DFT results

- TiSnO₄ [I-4m2]: DFT-PBEsol (remark: doubtful: two programs disagree under PBEsol) isotropic average of the lattice thermal conductivity tensor at room temperature 8.322 W/(m·K), 300 K lattice thermal conductivity (LTC) transverse to the c axis 10.16 W/(m·K), κL,c(300 K) 4.650 W/(m·K), direction-averaged lattice contribution to the thermal conductivity at room temperature with every element isotopically pure 8.372 W/(m·K)
- BaSr2CdTe4 [P2/m]: rMS-RPBEl volume 38.7 Å3/atom
- MgZn₃Se₂Te₂ [P3m1], -1.2% isotropic strain within the (0001) plane: SevenNet-0 (machine-learned potential) volume 27.2 Å3/atom
- Ca₃Cd₂As₄ [C2/m], cell parameters taken from Ca₃Cd₂P₄: DFT-HSE06 calculated Eg 0.00 eV
- CuAl2-type Ta₂Ni, +3% isotropic strain within the (001) plane: PET-MAD-S 1.6 (machine-learned potential) total energy per atom referenced to zero strain 29.53 meV per atom, average in-plane stress (tensile positive) 9.795 GPa
- RuGe₂ [C2/m]: DFT-r2SCAN volume 15.6 Å3/atom
- CaZnGa2Al [F222]: DFT-r2SCAN density of states N(E) averaged over approximately EF ± 0.4 eV 0.199 states/eV per atom, ω_max(Γ) of the simulation cell 291.7 cm^-1
- Ga4PAs2Sb [I-4]: DFT-PBEsol conduction-band effective mass 0.03 mₑ
- ordered Sc₀.₈In₀.₂N [Immm]: DFT-r2SCAN directional harmonic mean hole mass ⟨1/mh*⟩⁻¹ 0.487 mₑ
- zincblende mercuric sulfide, +1% [001] uniaxial strain, lateral dimensions fixed: DFT-r2SCAN lowest zone-center optical phonon frequency (negative if imaginary) 152.5 cm^-1
- Ca5VO6 [C2/m], -2% uniaxial strain along [010]: r²SCAN+D3(BJ) (remark: not the ground state) highest spin moment of any atom 2.408 μ_B
- Ca2VN3 [C2/c], on the lattice of Ca2NbN3: PET-OMat-S+D3(BJ) (machine-learned potential) (remark: without LO-TO splitting) highest phonon wavenumber at q = 0 (without LO–TO splitting) 712 cm^-1
- Fr₂Li₃I₂Br₃ [C2/m]: PET-MAD-S 1.6+D3(BJ) (machine-learned potential) ΘD (elastic) 136.0 K
- LaYRu2Co2B4 [C222]: DFT-r2SCAN (remark: without LO-TO splitting) highest phonon wavenumber at q = 0 (without LO–TO splitting) 730 cm^-1
- La₄CuIn₃ [Pmm2], ε_[010] = +0.5%, uniaxial: DFT-r2SCAN unit-cell parameter a 4.588 Å, lattice constant b 4.820 Å, unit-cell parameter c 11.25 Å, density 6.430 g cm⁻³, nearest-neighbor distance averaged over all atoms 2.989 Å, shortest La nearest-neighbour distance 3.018 Å
- Mo₂Si₂C [P6₃/mmc]: MN12-SX calculated Eg 0.00 eV
- Ba3Te [C2/m]: DFT-r2SCAN density of states N(E) averaged over approximately EF ± 0.4 eV 1.245 states/eV per atom, ω_max(Γ) of the simulation cell 102.3 cm^-1
- ordered Cs₀.₅Li₀.₅S [Imm2]: DFT-PBEsol calculated smallest direct gap 1.760 eV
- TaNi₂Pb [Fm-3m]: DFT-PBEsol density of states N(E) averaged over approximately EF ± 0.2 eV 0.468 states/eV per atom, ⟨vF⟩ 4.650 10⁵ m/s, Voigt–Reuss–Hill shear modulus 35.47 GPa, Young's modulus (Voigt–Reuss–Hill average) 99.96 GPa, second-order elastic constant C11 201.9 GPa, second-order elastic constant C12 174.2 GPa
- BeZn₂S₃ [Imm2]: DFT-r2SCAN unit-cell parameter a 3.675 Å, lattice constant b 11.04 Å, unit-cell parameter c 5.240 Å, density 3.686 g cm⁻³, nearest-neighbor distance averaged over all atoms 2.186 Å
- CaZn₂Ga₃ [P6/mmm]: PET-MAD-S 1.6 (machine-learned potential) (remark: without LO-TO splitting) highest phonon wavenumber at q = 0 (without LO–TO splitting) 225 cm^-1
- TiZnGe [P-6m2]: SevenNet-l3i5 (machine-learned potential) (remark: without LO-TO splitting) highest phonon wavenumber at q = 0 (without LO–TO splitting) 262 cm^-1
- Ba₄BiTeSBr [I-4m2]: rev-vdW-DF2 volume 41.1 Å3/atom
- LiPbAs [P4/nmm]: PET-OMAD-S+D3(BJ) (machine-learned potential) (remark: without LO-TO splitting) highest phonon wavenumber at q = 0 (without LO–TO splitting) 345 cm^-1
- TiPt₃ [I4/mmm]: DFT-PBEsol bulk resistivity at room temperature 19.6 uOhm cm
- La₃P₂Te [Immm]: DFT-HSE06 lowest zone-center optical phonon frequency (negative if imaginary) 71.79 cm^-1
- AgCu2InSe4 [I-42m]: DFT-PBEsol E_form -0.22 eV per atom
- Pb₂IrBiO₆ [R-3]: DFT-PBEsol density 10.57 g cm⁻³, nearest-neighbor distance averaged over all atoms 2.112 Å, unit-cell parameter a 6.036 Å, unit-cell parameter c 13.62 Å, average of the 12 shortest interatomic distances from the Pb site 2.942 Å
- gahnite (zinc aluminate), -2.25% [110] uniaxial strain, lateral dimensions fixed: DFT-r2SCAN total energy per atom referenced to zero strain 5.922 meV per atom, longitudinal stress in uniaxial tension (+) or compression (−) -9.100 GPa
- GaB₄As₅ [Cm]: DFT-r2SCAN unit-cell parameter a 11.62 Å, lattice constant b 3.489 Å, unit-cell parameter c 8.611 Å, density 5.308 g cm⁻³, nearest-neighbor distance averaged over all atoms 2.108 Å, conventional unit-cell parameter β 119.0 deg
- BaSr3Pt2I2 [Pm]: WC density of states N(E) averaged over approximately EF ± 0.4 eV 0.430 states/eV per atom
- CN [Pnnm], -0.5% isotropic strain within the (010) plane: DFT-r2SCAN volume 6.1 Å3/atom